Relaxed structures from a DFT study of these cases:
- an N vacancy with added 2 F near the interface of Si3N4 on the polar faces of GaN
- an N vacancy near the interface of Si3N4 on the polar faces of GaN

They can include metastable forms and reference structures, such as a clean host or a free molecule. Learned potentials proposed many of the starting structures, and made any amorphous part.

A periodic cell (F2Ga75H21N145Si50, charge +1), relaxed in r2SCAN:
293
Lattice="11.4786 0 0 -0.4415 11.4701 0 -0.2932 -0.2245 23.9293" pbc="T T T"
H 7.523 10.349 0.049
N 0.06 6.601 0.531
N 0.78 3.451 0.662
N 9.212 4.42 0.682
N 6.214 5.033 0.793
N 2.187 8.867 0.836
N 4.336 11.086 0.806
N 1.751 0.482 0.9
N 7 2.009 0.861
N 3.09 5.77 0.855
N 8.351 7.398 0.933
N 5.287 8.088 0.903
N 10.561 9.671 0.857
N 4.004 2.727 0.952
N 7.469 10.421 1.052
N 10.088 1.279 1.152
Ga 1.805 7.029 1.348
Ga 0.422 1.682 1.449
Ga 8.728 2.541 1.357
Ga 2.585 4.048 1.365
Ga 11.017 4.811 1.357
Ga 4.792 6.271 1.417
Ga 10.185 7.85 1.358
Ga 0.874 10.207 1.405
Ga 6.576 0.287 1.46
Ga 3.453 0.915 1.507
Ga 5.797 3.251 1.547
Ga 7.925 5.612 1.488
Ga 3.941 9.337 1.514
Ga 9.254 10.956 1.541
Ga 7.021 8.635 1.564
N 2.586 3.999 3.347
N 11.008 4.804 3.298
N 1.722 7.086 3.334
N 10.146 7.842 3.323
N 6.564 0.199 3.423
N 3.512 0.951 3.444
N 0.415 1.735 3.433
N 8.781 2.531 3.394
N 7.917 5.57 3.403
N 4.839 6.314 3.383
N 3.934 9.365 3.427
N 0.848 10.132 3.38
N 5.695 3.287 3.463
N 7.02 8.614 3.472
N 9.237 10.893 3.477
Ga 1.729 0.442 4.042
Ga 10.112 1.243 4.025
Ga 7.022 1.989 4.038
Ga 3.916 2.752 4.036
Ga 0.845 3.518 4.016
Ga 9.249 4.291 4.013
Ga 3.047 5.794 3.962
Ga -0.021 6.579 3.997
Ga 8.386 7.355 4.031
Ga 2.149 8.855 4.026
Ga 10.58 9.622 4.035
Ga 6.144 5.061 4.058
Ga 5.251 8.08 4.065
Ga 7.457 10.413 4.072
Ga 4.379 11.154 4.079
N 3.041 5.796 5.933
N -0.045 6.572 5.95
N 1.714 0.45 6
N 10.115 1.227 5.994
N 7.018 1.98 5.989
N 3.914 2.748 5.987
N 0.835 3.512 5.968
N 9.241 4.284 5.96
N 6.139 5.044 5.989
N 8.366 7.352 5.97
N 5.244 8.092 5.996
N 2.149 8.868 5.973
N 10.564 9.636 5.981
N 7.46 10.409 6.009
N 4.361 11.158 6.018
Ga 6.57 0.202 6.638
Ga 3.47 0.969 6.639
Ga 0.401 1.73 6.641
Ga 8.783 2.495 6.606
Ga 5.685 3.252 6.607
Ga 2.597 4.026 6.614
Ga 11.005 4.789 6.604
Ga 7.908 5.563 6.579
Ga 4.794 6.301 6.605
Ga 1.73 7.076 6.585
Ga 10.128 7.865 6.613
Ga 7.018 8.616 6.597
Ga 3.912 9.366 6.616
Ga 0.838 10.143 6.65
Ga 9.237 10.907 6.623
N 7.891 5.567 8.51
N 4.793 6.287 8.55
N 1.728 7.081 8.528
N 7.005 8.619 8.533
N 6.553 0.189 8.587
N 3.459 0.969 8.591
N 0.404 1.726 8.613
N 8.768 2.496 8.555
N 5.672 3.238 8.555
N 2.588 4.016 8.569
N 11.007 4.787 8.551
N 10.122 7.897 8.559
N 3.903 9.353 8.553
N 0.834 10.147 8.613
N 9.226 10.904 8.582
Ga 9.216 4.301 9.126
Ga -0.041 6.597 9.14
Ga 8.346 7.353 9.126
Ga 5.242 8.079 9.141
Ga 10.097 1.223 9.198
Ga 6.998 1.977 9.191
Ga 3.908 2.751 9.225
Ga 0.844 3.511 9.249
Ga 6.137 5.018 9.155
Ga 3.021 5.798 9.199
Ga 2.147 8.849 9.218
Ga 7.454 10.391 9.191
Ga 4.323 11.135 9.184
Ga 1.721 0.444 9.294
Ga 10.557 9.676 9.286
N 9.2 4.343 11.044
N 8.347 7.378 11.037
N 10.066 1.239 11.136
N 6.145 4.981 11.104
N 3.008 5.795 11.146
N -0.058 6.631 11.057
N 5.245 8.041 11.074
N 4.272 11.086 11.117
N 6.988 1.952 11.156
N 3.9 2.755 11.183
N 0.831 3.525 11.247
N 2.151 8.819 11.168
N 7.43 10.387 11.152
N 1.726 0.431 11.283
N 10.559 9.741 11.315
Ga 10.958 4.864 11.645
Ga 6.478 0.144 11.706
Ga 8.769 2.563 11.67
Ga 7.873 5.623 11.702
Ga 4.802 6.246 11.691
Ga 10.093 7.897 11.722
Ga 6.996 8.585 11.695
Ga 3.93 9.273 11.745
Ga 5.676 3.218 11.773
Ga 1.675 7.044 11.804
Ga 3.502 0.961 11.864
Ga 0.348 1.709 11.852
Ga 2.606 4.048 11.914
Ga 9.124 10.995 11.86
Ga 0.935 10.094 11.985
H 0.185 1.53 13.389
N 6.079 -0.045 13.533
H 3.842 1.151 13.457
N 8.889 2.958 13.515
N 10.769 5.194 13.573
N 8.061 5.78 13.622
N 5.012 6.088 13.589
N 9.985 7.813 13.618
N 6.968 8.283 13.584
N 1.395 7.102 13.729
N 4.056 8.653 13.73
N 2.962 4.27 13.804
N 8.992 -0.021 13.898
N 5.575 3.129 13.864
N 1.613 9.79 13.903
H -0.036 4.532 13.988
H 6.551 3.359 14.089
Si 9.12 4.566 14.061
Si 8.384 7.421 14.132
H 4.256 9.594 14.108
Si -0.234 6.826 14.245
Si 5.485 7.601 14.181
H 0.458 2.684 14.396
Si 4.578 4.638 14.354
H 9.308 10.959 14.431
Si 5.556 1.3 14.53
Si 2.387 8.309 14.46
Si 8.795 1.702 14.65
Si 6.936 11.151 14.604
N 0.553 3.4 15.123
N 7.226 1.354 15.248
Si 0.938 10.582 15.179
Si 2.163 3.918 15.271
N 1.551 0.795 15.431
N 10.699 10.612 15.519
N 9.176 4.306 15.729
N 10.101 1.827 15.78
N 8.44 7.856 15.835
N 4.622 0.454 15.884
N 3.339 2.75 15.859
N 5.658 7.634 15.891
N 6.558 10.162 15.923
N -0.399 6.785 15.991
Si -0.103 0.785 16.099
Si 10.601 3.444 16.123
N 4.711 4.833 16.083
N 2.779 8.028 16.158
Si 3.005 1.172 16.274
H 9.036 5.108 16.33
N 1.95 5.262 16.391
Si 7.001 8.569 16.424
N 1.277 10.029 16.836
Si 9.786 7.58 16.856
Si 4.346 7.924 16.893
Si 5.225 10.861 16.897
Si 4.537 3.349 16.972
H 6.379 2.018 17.054
Si 0.487 5.756 17.129
Si 3.443 5.393 17.199
Si -0.389 10.187 17.165
N 4.201 9.574 17.515
N 11.064 4.224 17.552
Si 2.469 9.172 17.598
N 5.665 2.349 17.709
N -0.174 0.321 17.799
H 6.77 6.075 17.808
N 2.57 1.343 17.937
N 10.301 8.917 17.861
N 9.369 6.448 18.057
N 4.036 6.702 18.098
N 7.003 8.734 18.133
N 6.748 0.105 18.16
H 8.602 2.266 18.169
N 3.501 3.999 18.192
H 1.903 0.662 18.277
N 0.581 6.741 18.583
N 9.461 2.24 18.71
Si 7.887 6.033 18.762
Si 7.279 10.339 18.827
Si 9.975 3.901 18.918
Si 10.196 0.729 19.037
Si 2.702 2.725 18.954
Si 5.839 1.275 19.158
N 8.315 4.466 19.283
Si 10.528 6.515 19.348
N 2.044 8.894 19.342
N 8.9 10.677 19.292
Si 10.058 9.326 19.549
Si 6.441 8.12 19.713
Si 4.242 6.274 19.822
Si 1.572 7.294 19.942
N 4.882 -0.058 19.977
N 1.351 3.078 19.965
N 10.875 4.944 20.004
N 3.854 2.305 20.138
N 5.409 4.917 20.147
N 7.473 6.88 20.23
N 6.432 2.48 20.347
N 2.528 5.875 20.271
N 9.874 7.802 20.274
N 4.836 7.918 20.278
N 6.576 9.753 20.288
Si 7.119 4.064 20.404
N -0.109 9.964 20.515
N 10.78 1.083 20.604
Si 1.092 4.671 20.579
Si 1.626 10.147 20.605
N 2.029 0.435 20.705
Si 4.945 3.38 20.76
Si 4.705 9.734 20.793
Si 3.706 0.768 20.878
Si 0.85 1.715 20.983
H -0.5 10.783 20.981
Si 8.681 7.384 21.45
N 0.664 7.333 21.549
H 0.081 8.17 21.527
N 3.065 9.928 21.684
Si 7.182 10.063 21.893
N 8.246 0.282 22.022
H 7.434 0.903 22.036
Si 9.732 1.18 22
N 7.392 4.372 22.124
N 0.658 4.705 22.269
N 9.547 6.016 22.34
N 8.175 8.755 22.297
N 5.478 10.072 22.398
N 4.179 0.937 22.526
N 9.885 2.891 22.49
N 4.797 3.646 22.45
F 2.456 2.852 22.65
Si -0.176 6.173 22.646
H 5.559 6.195 22.596
Si 0.186 3.126 22.826
Si 8.941 4.368 22.827
F 10.689 0.237 22.915
Si 5.921 4.811 22.969
Si 4.053 10.795 22.987
Si 3.91 2.442 23.204
H 1.953 8.657 23.743
H 5.033 7.933 23.813
H 10.16 9.517 23.771
H 8.001 7.316 23.85

A periodic cell (F2Ga75H21N145Si50, charge +1), relaxed in r2SCAN:
293
Lattice="11.4786 0 0 -0.4415 11.4701 0 -0.2932 -0.2245 23.9293" pbc="T T T"
H 7.232 10.499 0.053
N 0.023 6.61 0.539
N 6.612 2.075 0.677
N 9.142 4.43 0.698
N 9.874 1.315 0.757
N 0.736 3.5 0.752
N 6.167 5.068 0.814
N 3.048 5.791 0.832
N 2.1 8.874 0.846
N 10.474 9.706 0.839
N 4.228 11.058 0.801
N 1.627 0.51 0.884
N 3.991 2.71 0.902
N 8.292 7.441 0.924
N 5.218 8.116 0.903
N 7.329 10.49 1.056
Ga 8.543 2.598 1.321
Ga 2.611 4.053 1.319
Ga 10.129 7.883 1.349
Ga 0.3 1.689 1.448
Ga 10.947 4.871 1.417
Ga 4.727 6.313 1.415
Ga 1.76 7.029 1.371
Ga 0.796 10.234 1.398
Ga 6.389 0.292 1.497
Ga 3.328 0.943 1.471
Ga 7.867 5.67 1.494
Ga 3.845 9.33 1.536
Ga 9.139 10.978 1.48
Ga 6.948 8.669 1.555
Ga 5.638 3.418 1.729
N 8.656 2.546 3.29
N 2.538 4.002 3.322
N 10.934 4.831 3.326
N 1.665 7.096 3.347
N 10.088 7.87 3.314
N 6.474 0.254 3.421
N 3.427 0.971 3.427
N 0.286 1.764 3.387
N 7.855 5.602 3.405
N 4.784 6.339 3.386
N 3.866 9.382 3.441
N 0.778 10.148 3.372
N 9.162 10.948 3.402
N 6.959 8.648 3.463
N 5.629 3.326 3.568
Ga 1.635 0.466 4.019
Ga 10.015 1.273 4.025
Ga 0.787 3.532 4.001
Ga 9.168 4.303 4.004
Ga 2.991 5.8 3.968
Ga -0.081 6.612 4.016
Ga 8.332 7.39 4.035
Ga 2.076 8.872 4.039
Ga 10.507 9.66 4.017
Ga 6.953 2.011 4.092
Ga 3.821 2.754 4.072
Ga 6.092 5.127 4.112
Ga 5.19 8.107 4.076
Ga 7.389 10.448 4.056
Ga 4.281 11.178 4.09
N 0.789 3.526 5.949
N 9.187 4.288 5.942
N 2.997 5.807 5.934
N 1.654 0.47 5.978
N 10.05 1.25 5.973
N 6.971 1.996 6.009
N 3.862 2.758 6.005
N 6.096 5.068 6.02
N -0.095 6.591 5.956
N 8.32 7.37 5.967
N 5.198 8.11 6.001
N 2.097 8.884 5.978
N 10.503 9.662 5.96
N 7.408 10.432 5.987
N 4.308 11.175 6.019
Ga 0.35 1.749 6.636
Ga 8.736 2.514 6.631
Ga 5.632 3.27 6.629
Ga 2.545 4.041 6.628
Ga 10.959 4.8 6.599
Ga 7.873 5.581 6.595
Ga 4.745 6.323 6.628
Ga 1.687 7.089 6.594
Ga 10.084 7.89 6.619
Ga 6.974 8.635 6.602
Ga 3.862 9.381 6.627
Ga 0.783 10.162 6.646
Ga 9.183 10.926 6.626
Ga 6.517 0.211 6.653
Ga 3.41 0.978 6.652
N 10.98 4.793 8.542
N 7.87 5.575 8.516
N 1.703 7.087 8.529
N 6.982 8.63 8.532
N 6.524 0.195 8.59
N 3.427 0.972 8.594
N 0.372 1.734 8.601
N 8.741 2.506 8.563
N 5.644 3.246 8.563
N 2.559 4.025 8.572
N 4.768 6.297 8.561
N 10.098 7.908 8.558
N 3.877 9.361 8.556
N 0.803 10.154 8.604
N 9.197 10.914 8.576
Ga 9.195 4.312 9.141
Ga -0.065 6.603 9.144
Ga 8.325 7.362 9.138
Ga 10.072 1.23 9.207
Ga 6.971 1.983 9.203
Ga 3.878 2.755 9.238
Ga 6.115 5.026 9.17
Ga 2.996 5.804 9.214
Ga 5.219 8.089 9.156
Ga 2.121 8.856 9.225
Ga 7.43 10.399 9.203
Ga 4.294 11.141 9.201
Ga 1.69 0.447 9.301
Ga 0.818 3.517 9.256
Ga 10.532 9.684 9.296
N 8.346 7.374 11.044
N 10.059 1.238 11.136
N 9.197 4.343 11.051
N 6.142 4.979 11.11
N 3.005 5.795 11.15
N -0.059 6.628 11.057
N 5.247 8.044 11.081
N 4.267 11.086 11.128
N 6.983 1.951 11.156
N 3.891 2.751 11.182
N 0.827 3.523 11.246
N 2.15 8.818 11.168
N 7.427 10.388 11.156
N 1.713 0.425 11.278
N 10.554 9.739 11.317
Ga 6.472 0.145 11.716
Ga 8.764 2.563 11.678
Ga 10.959 4.862 11.654
Ga 7.869 5.619 11.724
Ga 4.798 6.247 11.705
Ga 10.095 7.893 11.734
Ga 7 8.584 11.708
Ga 5.666 3.211 11.778
Ga 1.676 7.042 11.813
Ga 3.93 9.272 11.763
Ga 3.487 0.959 11.883
Ga 0.343 1.707 11.857
Ga 2.607 4.048 11.934
Ga 9.123 10.993 11.872
Ga 0.939 10.089 11.999
H 0.189 1.523 13.391
N 6.112 -0.037 13.546
H 3.784 1.12 13.456
N 8.909 2.948 13.519
N 10.801 5.176 13.581
N 8.092 5.764 13.636
N 5.044 6.082 13.589
N 10.018 7.798 13.625
N 7.007 8.274 13.592
N 1.423 7.09 13.734
N 4.096 8.642 13.737
N 2.993 4.256 13.799
N 9.03 -0.036 13.893
N 5.61 3.111 13.857
N 1.668 9.776 13.9
H 0.002 4.517 13.991
H 6.589 3.352 14.061
Si 9.153 4.552 14.075
Si 8.421 7.404 14.144
H 4.287 9.581 14.121
Si 5.526 7.586 14.188
Si 4.602 4.628 14.342
Si -0.199 6.812 14.254
H 0.508 2.674 14.404
H 9.349 10.941 14.423
Si 2.427 8.286 14.467
Si 5.624 1.303 14.566
Si 6.977 11.135 14.607
Si 8.841 1.692 14.655
N 0.608 3.385 15.133
Si 0.998 10.563 15.18
N 7.281 1.34 15.267
Si 2.226 3.89 15.268
N 1.609 0.777 15.425
N 10.758 10.583 15.492
N 9.229 4.288 15.741
N 10.155 1.813 15.764
N 8.485 7.826 15.848
N 4.689 0.442 15.899
N 3.418 2.728 15.86
N 5.713 7.618 15.897
N 6.618 10.144 15.926
N -0.354 6.76 15.998
Si -0.054 0.757 16.074
Si 10.655 3.424 16.132
N 4.772 4.816 16.071
N 2.834 7.999 16.163
Si 3.066 1.16 16.263
H 9.094 5.09 16.342
N 2.01 5.228 16.409
Si 7.055 8.551 16.436
N 1.326 10.007 16.841
Si 9.835 7.563 16.871
Si 4.403 7.908 16.898
Si 5.29 10.837 16.905
Si 4.619 3.327 16.961
H 6.469 2.005 17.07
Si 0.546 5.739 17.132
Si 3.514 5.373 17.188
Si -0.352 10.159 17.155
N 4.265 9.559 17.513
N -0.355 4.201 17.564
Si 2.531 9.146 17.586
N 5.76 2.345 17.728
N -0.146 0.3 17.751
H 6.824 6.028 17.817
N 2.655 1.334 17.932
N 10.328 8.902 17.864
N 9.425 6.414 18.068
N 4.112 6.67 18.103
N 7.061 8.716 18.15
N 6.84 0.077 18.169
N 3.605 3.992 18.201
H 2.114 0.579 18.324
H 8.618 2.246 18.416
N 0.628 6.731 18.583
N 9.563 2.228 18.784
Si 7.946 5.997 18.767
Si 2.825 2.716 18.932
Si 10.048 3.889 18.937
Si 7.368 10.313 18.857
Si 10.274 0.696 19.03
Si 5.944 1.242 19.16
N 8.372 4.436 19.316
N 2.19 8.832 19.326
N 8.974 10.665 19.325
Si 10.585 6.499 19.36
Si 10.185 9.318 19.598
Si 6.506 8.092 19.718
Si 4.291 6.242 19.821
Si 1.628 7.275 19.92
N 5.015 -0.092 20.007
N 1.453 3.058 19.966
N 10.944 4.924 20.029
N 3.917 2.281 20.167
N 5.444 4.876 20.223
N 7.513 6.832 20.238
N 2.571 5.84 20.272
N 9.912 7.773 20.292
N 4.904 7.88 20.287
N 6.664 9.717 20.329
N 6.501 2.441 20.39
Si 7.16 4.045 20.421
N 11.043 0.931 20.532
N -0.001 9.891 20.486
N 2.229 0.343 20.601
Si 1.149 4.661 20.568
Si 1.662 10.059 20.569
Si 1.072 1.551 20.663
H -0.198 -0.088 20.79
Si 4.999 3.327 20.82
Si 4.763 9.673 20.802
Si 3.855 0.742 20.891
Si 8.724 7.341 21.444
H 0.164 8.173 21.513
N 0.718 7.31 21.561
N 3.108 9.854 21.689
H 7.533 0.816 21.897
Si 7.224 9.965 21.961
N 8.272 0.191 22.233
N 7.414 4.351 22.16
N 0.743 4.692 22.294
N 9.593 5.971 22.344
F 1.134 2.068 22.385
N 8.197 8.652 22.367
N 5.506 9.958 22.441
N 4.307 0.863 22.548
N 4.851 3.537 22.52
N 9.982 2.859 22.562
Si -0.137 6.185 22.639
H 5.519 6.171 22.588
F 10.854 0.103 22.823
Si 8.96 4.382 22.844
Si 9.593 1.084 22.91
Si 0.126 3.299 23.003
Si 5.913 4.805 22.97
Si 4.048 10.675 22.978
Si 4.787 2.152 23.497
H 10.108 9.518 23.748
H 7.953 7.404 23.838
H 4.958 7.97 23.813
H 1.879 8.653 23.754

A periodic cell (F2Ga75H21N145Si50, charge +1), relaxed in r2SCAN:
293
Lattice="11.4786 0 0 -0.4415 11.4701 0 -0.2932 -0.2245 23.9293" pbc="T T T"
H 7.263 10.492 0.029
N 0.048 6.605 0.539
N 9.983 1.295 0.576
N 6.638 2.058 0.64
N 9.17 4.425 0.679
N 0.777 3.514 0.76
N 6.198 5.06 0.812
N 3.082 5.789 0.834
N 2.135 8.862 0.845
N 10.514 9.669 0.847
N 4.255 11.051 0.801
N 1.666 0.495 0.863
N 4.024 2.705 0.911
N 8.321 7.427 0.925
N 5.255 8.112 0.901
N 7.372 10.491 1.031
Ga 8.642 2.542 1.205
Ga 2.647 4.05 1.324
Ga 0.316 1.673 1.391
Ga 10.969 4.861 1.415
Ga 4.761 6.308 1.415
Ga 1.789 7.02 1.371
Ga 10.155 7.866 1.363
Ga 0.827 10.224 1.393
Ga 9.198 11.009 1.396
Ga 6.427 0.285 1.479
Ga 3.354 0.939 1.47
Ga 7.9 5.65 1.491
Ga 6.989 8.672 1.545
Ga 3.878 9.321 1.534
Ga 5.692 3.399 1.718
N 8.696 2.523 3.223
N 2.569 3.999 3.325
N 10.959 4.824 3.322
N 1.688 7.089 3.347
N 10.111 7.858 3.321
N 6.501 0.244 3.405
N 3.453 0.965 3.425
N 0.316 1.756 3.352
N 7.881 5.591 3.402
N 4.812 6.334 3.387
N 3.891 9.375 3.439
N 0.806 10.142 3.367
N 9.193 10.947 3.351
N 6.988 8.642 3.455
N 5.664 3.315 3.558
Ga 1.657 0.464 4.004
Ga 10.046 1.263 3.991
Ga 0.812 3.519 3.983
Ga 9.191 4.277 3.977
Ga 3.017 5.796 3.966
Ga -0.058 6.602 4.017
Ga 8.354 7.379 4.031
Ga 2.1 8.867 4.035
Ga 10.526 9.661 3.994
Ga 7.428 10.447 4.029
Ga 6.998 2.002 4.06
Ga 3.854 2.748 4.064
Ga 6.119 5.117 4.105
Ga 5.219 8.103 4.071
Ga 4.31 11.173 4.081
N 0.807 3.52 5.939
N 9.204 4.277 5.925
N 3.016 5.805 5.935
N 10.519 9.659 5.946
N 1.673 0.466 5.969
N 10.07 1.244 5.951
N 6.996 1.99 5.988
N 3.884 2.754 5.999
N 6.114 5.062 6.015
N -0.076 6.585 5.958
N 8.337 7.363 5.965
N 5.217 8.106 5.998
N 2.115 8.88 5.976
N 7.431 10.427 5.97
N 4.329 11.17 6.013
Ga 6.541 0.208 6.637
Ga 3.428 0.974 6.641
Ga 0.366 1.744 6.622
Ga 8.757 2.506 6.617
Ga 5.655 3.262 6.617
Ga 2.562 4.035 6.618
Ga 10.974 4.791 6.587
Ga 7.893 5.572 6.585
Ga 4.764 6.318 6.623
Ga 1.704 7.085 6.593
Ga 10.1 7.888 6.609
Ga 6.993 8.634 6.594
Ga 3.88 9.377 6.622
Ga 0.798 10.159 6.634
Ga 9.202 10.924 6.612
N 10.988 4.79 8.536
N 7.882 5.571 8.512
N 1.713 7.087 8.531
N 6.991 8.629 8.529
N 6.537 0.193 8.582
N 3.438 0.97 8.588
N 0.381 1.731 8.594
N 8.753 2.501 8.555
N 5.658 3.242 8.557
N 2.569 4.022 8.567
N 4.778 6.294 8.56
N 10.107 7.907 8.553
N 3.886 9.359 8.555
N 0.812 10.152 8.599
N 9.207 10.913 8.569
Ga 9.205 4.306 9.137
Ga -0.058 6.6 9.138
Ga 8.333 7.36 9.13
Ga 10.083 1.227 9.202
Ga 6.984 1.981 9.199
Ga 3.889 2.753 9.23
Ga 0.827 3.514 9.248
Ga 6.125 5.023 9.163
Ga 3.005 5.802 9.21
Ga 5.228 8.087 9.152
Ga 2.128 8.857 9.223
Ga 7.44 10.398 9.198
Ga 4.306 11.141 9.192
Ga 1.699 0.446 9.292
Ga 10.541 9.683 9.288
N 8.345 7.374 11.041
N 10.063 1.236 11.137
N 9.198 4.338 11.052
N 6.142 4.98 11.109
N 3.004 5.795 11.15
N -0.06 6.629 11.055
N 5.245 8.043 11.082
N 4.272 11.088 11.123
N 6.988 1.952 11.159
N 3.895 2.752 11.18
N 0.828 3.522 11.242
N 2.146 8.824 11.175
N 7.429 10.388 11.158
N 1.717 0.426 11.274
N 10.554 9.739 11.316
Ga 6.475 0.145 11.717
Ga 8.769 2.559 11.686
Ga 10.96 4.862 11.65
Ga 7.87 5.619 11.715
Ga 4.797 6.245 11.704
Ga 10.094 7.893 11.73
Ga 6.998 8.583 11.707
Ga 5.669 3.212 11.778
Ga 1.675 7.044 11.812
Ga 3.93 9.275 11.757
Ga 3.491 0.96 11.873
Ga 0.347 1.707 11.856
Ga 2.605 4.046 11.929
Ga 9.126 10.993 11.87
Ga 0.932 10.095 12.002
H 0.201 1.517 13.393
N 6.105 -0.037 13.548
H 3.792 1.119 13.455
N 8.925 2.939 13.534
N 10.794 5.182 13.579
N 8.082 5.764 13.63
N 5.023 6.082 13.596
N 10.004 7.804 13.627
N 6.988 8.271 13.594
N 1.409 7.103 13.734
N 4.069 8.654 13.742
N 2.974 4.249 13.801
N 9.023 -0.033 13.915
N 5.595 3.113 13.863
N 1.608 9.794 13.936
H -0.008 4.521 13.991
H 6.57 3.355 14.08
Si 9.146 4.555 14.071
Si 8.406 7.404 14.141
H 4.27 9.592 14.123
Si 5.502 7.588 14.188
Si 4.58 4.627 14.35
Si -0.212 6.816 14.252
H 0.474 2.656 14.416
Si 2.397 8.307 14.473
H 9.334 10.946 14.455
Si 5.601 1.3 14.565
Si 6.964 11.14 14.616
Si 8.832 1.69 14.678
N 0.577 3.381 15.133
Si 0.94 10.581 15.222
N 7.262 1.343 15.276
Si 2.2 3.878 15.266
N 1.561 0.789 15.492
N 10.707 10.615 15.599
N 9.209 4.299 15.738
N 10.12 1.814 15.835
N 8.471 7.831 15.849
N 4.665 0.43 15.903
N 3.39 2.717 15.865
N 5.69 7.617 15.9
N 6.595 10.141 15.93
N -0.369 6.76 16.001
Si 10.631 3.434 16.135
N 4.74 4.808 16.083
Si -0.084 0.78 16.196
N 2.806 8.01 16.169
Si 3.047 1.153 16.289
H 9.069 5.098 16.342
N 1.98 5.219 16.405
Si 7.035 8.549 16.434
Si 9.819 7.557 16.87
Si 4.378 7.898 16.901
N 1.305 10.018 16.877
Si 5.266 10.829 16.911
Si 4.582 3.318 16.974
H 6.433 2.002 17.072
Si 0.52 5.725 17.135
Si 3.477 5.36 17.198
Si -0.359 10.179 17.233
N 4.246 9.546 17.535
N 11.088 4.189 17.577
Si 2.511 9.143 17.589
N 5.724 2.333 17.733
H 6.801 6.033 17.817
N -0.151 0.304 17.905
N 10.327 8.889 17.89
N 2.659 1.317 17.962
N 9.404 6.414 18.067
N 4.074 6.665 18.105
N 7.053 8.707 18.149
N 6.821 0.068 18.175
H 8.709 2.192 18.197
N 3.558 3.977 18.21
H 2.1 0.572 18.346
N 0.611 6.709 18.587
N 9.507 2.193 18.827
Si 7.925 5.991 18.764
Si 7.338 10.301 18.861
Si 2.777 2.705 18.961
Si 10.016 3.856 18.961
Si 10.237 0.696 19.206
Si 5.928 1.237 19.161
N 8.346 4.428 19.3
N 2.109 8.832 19.335
Si 10.567 6.469 19.355
N 8.947 10.631 19.385
Si 10.104 9.278 19.578
Si 6.481 8.076 19.718
Si 4.273 6.228 19.824
Si 1.61 7.244 19.927
N 4.961 -0.075 20
N 1.383 3.013 19.973
N 10.916 4.905 20.037
N 3.846 2.306 20.22
N 5.427 4.87 20.216
N 7.505 6.831 20.236
N 2.554 5.818 20.268
N 9.913 7.752 20.293
N 4.877 7.872 20.284
N 6.619 9.706 20.318
N 6.463 2.434 20.384
Si 7.147 4.026 20.417
N -0.035 9.898 20.517
N 2.148 0.332 20.619
Si 1.121 4.63 20.569
Si 1.7 10.052 20.58
Si 0.945 1.525 20.733
N 10.84 1.07 20.782
Si 4.973 3.329 20.828
Si 4.763 9.688 20.797
Si 3.796 0.757 20.901
H -0.438 10.634 21.096
Si 8.716 7.328 21.451
H 0.143 8.163 21.515
N 0.719 7.32 21.556
N 3.104 9.856 21.689
H 7.566 0.82 21.924
Si 7.231 9.979 21.934
N 8.323 0.164 22.133
N 7.435 4.34 22.145
N 0.777 4.723 22.296
N 9.601 5.988 22.345
N 8.198 8.66 22.337
F 1.149 2.076 22.424
N 5.507 9.982 22.428
N 4.273 0.863 22.55
Si 9.818 1.002 22.527
N 10.041 2.929 22.521
N 4.867 3.537 22.527
Si -0.127 6.193 22.649
H 5.551 6.16 22.586
Si 8.992 4.376 22.825
F 10.436 11.251 22.813
Si 0.151 3.343 23.02
Si 5.942 4.794 22.973
Si 4.054 10.686 22.984
Si 4.801 2.144 23.495
H 7.985 7.376 23.84
H 4.989 7.962 23.811
H 1.913 8.639 23.753
H 10.157 9.473 23.758
